Calculated properties

| crystal | space group | system | functional | remark | result |
|---|---|---|---|---|---|
| HCOOH on fluorinated rutile TiO₂(110) (5.2 terminal F and 5.2 bridging F per nm²) | - | non-dissociative adsorption, θ = 0.87 nm⁻² | r2SCAN+rVV10 | not checked against measurements; depends on the slab's thickness; the surface is metastable, as it has a lower form | adsorption energy E_ads (negative = exothermic) -0.42 eV |
| the reaction SiCl4* → SiCl3* + Cl* on Si-terminated tetragonal WSi2(112) precovered with 4.8 Cl per nm² | - | 1.24 nm² cell | RPBE//rev-vdW-DF2 | not checked against measurements; the surface itself rearranges; the layer rearranges into a higher form than its reference, and a lower one may exist | ΔE_r (each adsorbed species calculated separately) 1.30 eV |
| hydroxylated rutile-SnO₂(110) carrying 4.7 terminal OH nm⁻² and 4.7 bridging OH nm⁻² | - | reaction O-H* + Sn(iPr)(NMe2)3 → O-Sn(iPr)(NMe2)2* + HNMe2 (first ligand exchange), 1.29 nm² simulation cell | rev-vdW-DF2//r2SCAN+rVV10 | r2SCAN+rVV10 missed its lab check on barriers; a barrierless path may exist; a lower path may exist; other bonds change too; sensitive to the slab's thickness | reverse reaction barrier relative to the adsorbed product state 0.47 eV; overall energy barrier including desorption (largest rise from any state to a later one) 0.49 eV |
| pristine MgO (100) facet | - | O atom (bonded to C and Al, and to Mg of the surface) of intact adsorbed AlMe2(OiPr), surface coverage 0.71 nm⁻² | r2SCAN ΔSCF on r2SCAN+rVV10 geometries | not checked against measurements | ΔBE(O 1s) vs. O bonded to C and Al in AlMe2(OiPr)(g) -1.15 eV; initial-state part of the O 1s shift (relative to O bonded to C and Al in gaseous AlMe2(OiPr)) -0.40 eV; final-state (screening) part of the O 1s shift (relative to O bonded to C and Al in gaseous AlMe2(OiPr)) -0.75 eV |
| β-ZrF4(-111) | - | ligand transfer F* + AlH(CH3)2 → H* + AlF(CH3)2, which hands H to a top Zr atom (originally bonded to 6 F), 1.80 nm² cell | r2SCAN+rVV10 | - | transition-state Bader charge of the reacting Zr atom 2.71 e; transition-state Bader charge of the reacting F atom -0.84 e; transition-state Bader charge of the reacting Al atom 2.46 e; transition-state Bader charge of the reacting H atom -0.50 e |
| α-cristobalite SiO₂ cut along the (101) plane and hydroxylated to 4.9 Q³ Si–OH groups per nm² | - | etch step (*O)SnF3 + H2O(g) → *OH + SnF3(OH)(g) (H2O breaking the last Sn-O back bond; once the site has reacted with 2 HF; Sn in place of the reacting Si atom; the site also has a dative bond to *OH), lateral cell size: 1.63 nm² | r2SCAN+rVV10 | other bonds change too | change in zero-point energy from isolated reactants to isolated products 0.02 eV |
| rhombohedral lanthanum aluminium oxide | - | Ar interstitial defect, in the most stable geometry along its diffusion pathway | r2SCAN | rough, as the host's stress is far from linear; a rival form or path lies close; not checked against measurements | lowest eigenvalue of the elastic dipole tensor in charge state 0 (positive for lattice expansion) 30.4 eV; P_2 (q = 0), elastic dipole tensor eigenvalue with P_1 ≤ P_2 ≤ P_3 (positive for expansion) 35.3 eV; elastic dipole tensor, max. principal value (q = 0, > 0 for expansion) 40.9 eV |
| zinc-blende ZnSe | F-43m | B on Se's site, charge -1, 2 unpaired electrons, no free-carrier scattering, 1e20 defects/cm³ | r2SCAN + T-matrix and Boltzmann transport | this method missed its lab check on dopants that give free carriers; the defect's scattering is probably a little low; leaves out scattering by the defect's spin or reorientation | phonon thermal conductivity k_ph at 300 K for a Casimir length of 20 nm 3.48 W/(m K); phonon thermal conductivity k_ph at 300 K for a Casimir length of 100 nm 6.56 W/(m K); phonon thermal conductivity k_ph at 300 K for a Casimir length of 1000 nm 10.8 W/(m K) |
| the reaction SiCH3* → CH3* + Si* on Si-terminated Mo5Si3(110) | - | - | RPBE//rev-vdW-DF2 | a much lower path may exist | transition-state energy relative to the adsorbed reactant 1.60 eV |
| a Ga vacancy near the interface of pseudomorphic Al0.25Ga0.75N on GaN(0001) | - | 6.1 Å into the Al0.25Ga0.75N from interface 2, the N face, (000-1), of GaN against Al0.25Ga0.75N, at a site bonded to 4 N | TASK | one site in one model; the same calculation in HSE06 missed its lab check | effective correlation energy U_eff at charge state -1 0.38 eV; effective correlation energy U_eff at charge state -2 0.42 eV |
| β-Si₃N₄(0001) passivated by 6.0 NH₂ and 6.0 NH per nm² | - | etch step (*N)2(*NH)Si(NH2) + HBr(g) → (*N)2(*NH)SiBr + NH3(g) (HBr replacing NH2), in-plane supercell area: 1.50 nm2 | transition-state theory on ωB97M-V//r2SCAN+rVV10 with a CCSD(T) cluster correction | r2SCAN+rVV10 missed its lab check on barriers; a higher saddle may lie on the way; the saddle covers only a later part of the step | log10 k (k in s⁻¹) at 25 °C, starting from the adsorbed state -20.2; log10 k (k in s⁻¹) at 250 °C, starting from the adsorbed state -5.9; log10 k (k in s⁻¹) at 600 °C, starting from the adsorbed state 1.8 |
| Si(111) covered by 1 ML H (one per top Si atom) | - | etch step (*Si)SiI3 + I(g) → *Si• + SiI4(g) (I• breaking the last Si-Si back bond; once the site has reacted with 2 HI), in-plane supercell area: 1.15 nm2 | HSE06-D3(BJ)//r2SCAN+rVV10 with a ωB97M-V cluster correction | not checked against measurements; without the halogen atom's spin-orbit coupling | adsorption energy of the reactant in the initial state, negative when bound -0.43 eV |